Simulation summary

(10-17)-oriented Ga3AlTe4 surface in P3m1
functional: r2SCAN+rVV10
remark: may be polar
surface energy γ: 0.48 J/m2

(141)-oriented TlReO4 surface in Pbcn
functional: r2SCAN+rVV10
surface energy γ: 0.26 J/m2

(010)-oriented BiCu2SbS4 surface in Cm
functional: r2SCAN+D4
surface energy γ: 0.51 J/m2

(211)-oriented Cu24Al7As surface in Pm-3m
functional: DFT (r2SCAN)
surface energy γ: 1.57 J/m2